{"compound": "CaMgO2", "system": "(010) film, about 9 Å thick, with Cu for the outermost Mg", "method": "PBEsol", "ionization energy [eV]": 4.0}
{"compound": "RbScS2", "space_group": "R-3m", "system": "(11-20)-oriented surface, 5.7 Å thick layer", "method": "r2SCAN+D3(BJ)-ATM", "ionization energy [eV]": 4.3}
{"compound": "BaSnO3", "space_group": "R-3", "system": "(11-20)-oriented surface, 5.7 Å thick layer", "method": "HSE06", "ionization energy [eV]": 6.3, "observed": "BaSnO3 (Pm-3m): ionisation energy = 7.01 eV"}
{"compound": "BaCuBi", "space_group": "I41md", "system": "(110)-oriented surface, 10.0 Å thick layer", "method": "r2SCAN+SOC", "ionization energy [eV]": 3.3}
{"compound": "ordered In0.6Al0.4P0.6Sb0.4", "space_group": "Cm", "system": "(010)-oriented surface, 8.4 Å thick layer", "method": "PBEsol", "ionization energy [eV]": 5.2}
{"compound": "VNICl3", "system": "atomically thin sheet", "method": "HSE06", "ionization energy [eV]": 7.4}
{"compound": "ordered CaCuP0.5As0.5", "space_group": "P-6m2", "system": "(11-20)-oriented surface, 8.1 Å thick layer", "method": "HSE06", "ionization energy [eV]": 4.0}
{"compound": "CuHgInTe3", "space_group": "Cm", "system": "(010) surface, 6.7 Å film", "method": "HSE06", "ionization energy [eV]": 5.3}